Calculated properties

Compound	Symmetry	System	Functional	Remark	Result
La₈Ge₅S	I4̄, No. 82	-	r²SCAN	-	shear modulus 26 GPa; Young's modulus 67 GPa
Cs₂CaH₄	I4/mmm, No. 139	-	r2SCAN+rVV10	-	magnetic moment per atom 0.00 Bohr magnetons per atom
HfAsSe	Immm, No. 71	-	r2SCAN+rVV10	-	average volume per atom 19.9 Å³ per atom
K₂Ag₄S₃	C2/m, No. 12	-	HSE06	-	theoretical VBM–CBM gap 0.87 eV
Mg₃Pt₄Ga	R3, No. 146	-	r²SCAN	-	density 12.20 g/cm^3; E_compound − E_competing phases 117 meV atom⁻¹; cohesive energy 4.60 eV per atom; DOS at the Fermi level 0.29 per eV per atom
Hf2NbPb	P42/mmc	-	r²SCAN	the magnetic order is undecided	largest atomic magnetic moment 0.10 μB; saturation magnetisation μ_0M_s 0.08 T; magnitude of the spin polarisation of the Fermi-level density of states 8 %; energy advantage of parallel spin alignment over the best alternative arrangement 2 meV per magnetic atom
Li₃Ni₅O₁₀	P1, No. 1	-	r2SCAN+U+rVV10	-	heat of formation -1.24 eV per atom
ScTi₇Al₂₄	P4/mmm, No. 123	-	r²SCAN	-	theoretical VBM–CBM gap 0.00 eV
Cu2S	P43212	(103) surface	r²SCAN	-	γ_surf 0.46 J m-2
CuAsSe	Pnma	-	r2SCAN+rVV10	-	particle elongation (Gibbs–Wulff construction) 1.01; flatness of the equilibrium crystal habit 1.062; proportion of the equilibrium particle surface occupied by the dominant facet type 17 %; area-averaged γ of the equilibrium crystal shape (ECS) 0.57 J m-2; ΔE_f (5 nm particle) -0.065 eV per atom; sphericity of the Wulff shape 0.96
KCrO₂	P6₃/mmc, No. 194	-	r²SCAN	-	bulk modulus B_0 128 GPa
ZrGe2O6	P42/mnm	-	r²SCAN	-	bulk modulus B_0 232 GPa
Ti₃Zn₂N	P4₁32, No. 213	(310) surface	r²SCAN	-	electron work function 3.97 eV
PbGeO₃	R3̄, No. 148	neutral Pb vacancy (VPb), Pb-rich	r²SCAN	-	ΔE_f 4.88 eV
Nb₃Al₃C	Fd3̄m, No. 227	(331) surface	r²SCAN	-	γ_surf 2.25 J m-2
α-ScO(OH)	Pnma, No. 62	(100) surface	r2SCAN+rVV10	-	VBM depth below vacuum 7.21 eV
Ag₇Cu(P₂O₇)₄	C2, No. 5	-	r²SCAN	without LO-TO splitting	highest optical phonon frequency at Γ 1141 1/cm
Zr₄NbTe₄	I4/m, No. 87	-	r²SCAN	-	heat of formation -0.93 eV per atom
CrS2	P-3m1	-	r2SCAN+rVV10	-	average volume per atom 17.2 Å³ per atom
Ag₂₄OS₇F₈	R3, No. 146	-	evGW0 from r2SCAN	-	minimum direct band gap (evGW0) 1.34 eV
Y24AgAl7O48	Cm	-	r²SCAN	-	average volume per atom 13.2 Å³ per atom
Ho4SnSe3	I4/mmm	(100) surface	r²SCAN	on (100), N next to Ho, H to Ho and Sn	r2SCAN NH₃* dissociation barrier 1.23 eV; NH₃ dissociation barrier starting from the gas-phase molecule at the r2SCAN level 0.22 eV; r2SCAN final-state (FS) energy of NH₃ split into neighbouring adsorbates -0.34 eV; energy of the NH₃ dissociation transition state with the r2SCAN functional 0.216 eV
LaZnPO	P4/nmm	-	the study of doping limits (r2SCAN, against HSE06's band edges)	-	p-type doping limit relative to the valence band maximum 0.06 eV; n-type doping limit (E_CBM − E_F) 0.04 eV
ThTi₂O₆	C2/c, No. 15	-	the study of doping limits (r2SCAN, against HSE06's band edges)	-	n-type doping limit (E_CBM − E_F) 0.13 eV; p-type doping limit relative to the valence band maximum 1.86 eV
Mn₂RhTe₆	C2/m, No. 12	-	r2SCAN+rVV10	-	sliding energy barrier 5.61 meV/Å²; interlayer sliding barrier (at the harder gap if there are two) 5.61 meV/Å²
La₂AlTe	Cmcm, No. 63	(010) surface	r²SCAN	-	electron work function 3.46 eV
BiGeTe₃	P3̄1m, No. 162	-	a fit to the RPA's screening (on r2SCAN's bands)	-	screening wave vector 1.13 Å⁻¹
HfGe	Pnma	(210) surface	r²SCAN	-	γ_surf 1.16 J m-2
BiSc₆Te₅	C2/m, No. 12	-	r2SCAN+rVV10	-	bulk modulus B_0 69 GPa
Sr₂Ga₂O₅	Pbam, No. 55	-	r2SCAN+rVV10	-	average volume per atom 12.6 Å³ per atom
Hf₃ZnN	Cmcm, No. 63	neutral N vacancy (VN)	r²SCAN	-	net moment change per monovacancy (ΔM_vac) 0.00 μB
SrGaP	Pnma	(101) surface	r²SCAN	-	electron work function 2.58 eV